DFT results

DFT (r2SCAN) gives FeIrAs4 [P2/m] a Fermi-level density of states g(E_F) in the presence of SOC of 0.15 per eV per atom.